First-principles data

TASK gives interstitial O near the interface of a-SiO₂ on a-InGaZnO₄ (interface model 2) (1.9 Å from interface 2 in a-SiO₂, bonded to 1 O for q = +1 and to 1 In + 1 Si for q = -2) (remark: one site in one model; includes a wider rearrangement of the stack; the defect moves or rebonds away from this site; not converged with the cell's size; the same calculation in HSE06 missed its lab check) a (0/-2) charge transition level above the a-InGaZnO₄ VBM of 0.46 eV.